When TaNbV2O10 (Pm, no. 6) is calculated with GGA-PBE, the V/N is 13.4 Å³ per atom.